First-principles data

We ran ωB97M-V/SMD//B3LYP-D4 on the aqueous SiF3-NHBH2 + F⁻ reaction (Si–N cleavage, SiBN cluster model) (extra explicit waters: 3, etchant: 1 M, mechanism: associative) (remark: this method missed its lab check) and found that its Gibbs free energy of the reactant complex relative to the separated reactants at 25 °C is 21.8 kJ mol⁻¹, its relative Gibbs energy of intermediate 1 (adduct, 25 °C, separated reactants = 0) is -31.0 kJ mol⁻¹, its Gibbs free energy of TS2 (Si–O bond formation) relative to the separated reactants at 25 °C is -11.8 kJ mol⁻¹, its G(INT2, adduct) − G(separated reactants) at 25 °C is -18.4 kJ mol⁻¹, its Gibbs free energy of the third transition state (Si–N cleavage with 3 H transfers) relative to the separated reactants at 25 °C is 45.3 kJ mol⁻¹ and its Gibbs free energy change from the separated reactants to the product complex at 25 °C is -74.1 kJ mol⁻¹.

We ran optB88-vdW//rev-vdW-DF2 on the formation of SiH3* and HI* from SiH4* and I* on Si-terminated MoSi2(10-11) (hexagonal phase) (remark: the same calculation in rev-vdW-DF2 missed its lab check; the surface itself rearranges; only an estimate, as no saddle converged) and found that its activation energy relative to the separately adsorbed reactants is 1.56 eV.

When the reaction Si-O + HCl → Si-Cl + H-O of one molecule with one Si-O bond in non-crystalline SiOₓ of composition x = 1.75 (Si40O70 cell) (at one 1.62 Å bond picked as typical, with the attacked Si bonded to 3 O and 1 Si, and the leaving O to 2 Si at an angle of 156° to the bond, at the transition state) is calculated with r²SCAN+rVV10 (remark: the glass is a bond-switching model), the Bader charge on the attacked Si atom is 2.22 e, the Bader charge of the leaving oxygen is -1.53 e, the net atomic charge of the molecule's Cl from Bader analysis is -0.64 e and the transferred-H Bader charge is 0.58 e.

We ran transition-state theory on r²SCAN+rVV10 on a single Cu adatom on monolayer h-BN under 1.5% of biaxial tension (remark: this method missed its lab check on barriers) and found that its adatom hop rate per path along the easy diffusion direction at 25 °C is 5.6e+09 s⁻¹, its adatom hop rate per path along the easy diffusion direction at 100 °C is 1.8e+10 s⁻¹ and its adatom hop rate per path along the easy diffusion direction at 250 °C is 6.7e+10 s⁻¹.

When the reaction O-H* + MgCp2 → O-Mg(C5H5)* + CpH (first ligand exchange) on hydroxylated α-Al2O3(0001), with 5.1 terminal OH and 5.1 bridging OH per nm² (lateral cell size 1.37 nm²) is calculated with r²SCAN+rVV10 (remark: other bonds change too), the post-reaction HOMO level of the slab relative to E_vac (any gaseous by-product removed) is -5.65 eV, the lowest unoccupied energy level of the product slab with respect to vacuum, without any gaseous by-product is -1.59 eV and the change in slab dipole per cell along the outward normal from before to after the step, once any volatile product has left is 0.58 e Å.

When an isolated Nb adatom on clean β-Mo2N(001) is calculated with rev-vdW-DF2 (remark: the same calculation in r2SCAN+rVV10 missed its lab check on barriers; the adatom is metastable, as it's lower once it enters or rearranges the surface), the minimum activation energy for surface diffusion by hopping is 0.675 eV.

We ran HSE06 on r²SCAN geometries on an O atom (bonded to 1 In, 1 Ga and 1 Zn; 2.24 Å from the defect) at an O vacancy (charge +2; the missing O was bonded to 1 In, 1 Ga and 1 Zn; nearest metals In at 2.1 Å, Ga at 2.4 Å, Zn at 2.7 Å, Ga at 3.6 Å and Ga at 3.7 Å) in amorphous phase of InGaZnO4 (3 K/ps quench) (remark: such values missed their lab check; a learned potential made the glass; includes a lasting rearrangement of the glass) and found that its nuclear quadrupole coupling constant C_Q of ¹⁷O is 5.53 MHz.

We ran HISS on the (F_i–Ca_Hf) defect complex in monoclinic hafnium oxide in P2_1/c (total spin moment of 1 μB in the -2 charge state and 0 μB in the -3 charge state, with a metastable structure in the -2 charge state) (remark: one charge is never the lowest (negative U); the host also self-traps holes; such values missed their lab check) and found that its emission FWHM at 0 K for hole capture in charge state -3 is 0.56 eV.

We ran optB88-vdW//rev-vdW-DF2 on the reaction Ni(CH2CHCH2)(Cp)* → Ni(cyclo[CCHCHCHCH])(CH2CHCH2)* + H* on Ni-terminated δ-Ni2Si(100) (axes b < a < c) precovered with 4.8 I per nm² (lateral cell area: 1.05 nm²) (remark: the same calculation in rev-vdW-DF2 missed its lab check on clean surfaces' barriers; the layer rearranges into a higher form than its reference, and a lower one may exist; it binds differently on the clean surface) and found that its difference in gas-referenced transition-state energy between the covered and clean surfaces (covered − clean) is 2.44 eV.

We ran CCSD(T)//ωB97X-D3(BJ) on the gas-phase dissociative ionization e⁻ + AlCl2(OSiMe3) → AlCl2 + OSiMe3⁺ (rearranged) + 2 e⁻ (remark: not checked against measurements) and found that its 0 K thermochemical threshold energy is 11.84 eV.

We ran DFT (r2SCAN) on Ge on Al's site next to Sc on Al's site in wurtzite AlN in P63mc (charge +1) and found that its Bader charge on a single N atom at 1.2 Å from the defect centre is -2.02 e, its Bader charge on a single N atom at 2.4 Å from the defect centre is -2.14 e, its Bader charge on a single N atom at 2.5 Å from the defect centre is -2.15 e, its N Bader charge (mean of 2 atoms, 2.6 Å from defect centre) is -2.26 e, its Bader charge on a single Al atom at 2.7 Å from the defect centre is 2.41 e and its Bader charge on a single N atom at 3.3 Å from the defect centre is -2.14 e.

We ran DFT (r2SCAN) on Sb substituting for Si at the coincidence interface of Si-terminated NiSi2(111) with O-terminated α-quartz SiO2(0001) (one solute atom per 0.88 nm², matched at 7:4 surface cells, rotated by 19.1°, SiO2 strained by 2.4% and 2.4%) (remark: not checked against measurements; an idealized interface, with no sites tried inside the SiO2; the partner has distorted; the fracture surfaces are metastable; the conductor would break within itself first; the bare oxygen-rich face may have a lower form) and found that its E_FS^seg, bulk NiSi2 substitutional site to NiSi2 fracture surface (negative if bound) is -3.15 eV.